DFT results

At the HSE level, interstitial Zn in zinc-blende aluminium arsenide (F4̄3m, No. 216) shows a Zn–As nearest-neighbour bond length for charge +2 of 2.49 angstrom and a Zn–Al nearest-neighbour bond length for charge 0 of 2.55 angstrom.
At the HSE level, Zn on In's site in zinc-blende InAs (F-43m) shows a Zn–As nearest-neighbour bond length for charge -1 of 2.48 angstrom and a distance of the Zn atom from the lattice site, charge -1 of 0.03 angstrom.